DFT results

La8IrAs3Te4 [R-3m] was studied in r2SCAN+rVV10, where its resistivity–mean free path product along the worst axis equals 52.1 ×10⁻¹⁶ Ω m² and its spin polarization P of the electric current equals -30 %.